First-principles data

Q: What does PBEsol give for Sc2GaB3N6 in Cm?
A: The mass per unit volume is 3.798 g cm⁻³, the avg. NN distance r_NN is 1.627 Å, the cell length a is 14.50 Å, the cell length b is 2.733 Å, the lattice constant c is 6.213 Å and the conventional unit-cell parameter β is 101.3 deg.